DFT results

Ca2BiO2(AsO4) (Cmc21) was studied in HSE06, where its calculated minimum direct band gap equals 4.58 eV and its calculated fundamental gap including spin–orbit effects equals 4.15 eV.
Zn2SeS (P-4m2) was studied in HSE06, where its calculated minimum direct band gap equals 2.68 eV, its theoretical density equals 4.67 g cm⁻³ and its ΔE vs. competing phases equals 11 meV/atom.
Within HSE06, Al2SiTe (Pna21, no. 33) is found to have a calculated minimum direct band gap of 1.63 eV.
ordered Cs0.4Li0.6Br (C2/m, no. 12) was studied in HSE06, where its calculated minimum direct band gap equals 5.70 eV and its calculated fundamental gap including spin–orbit effects equals 5.57 eV.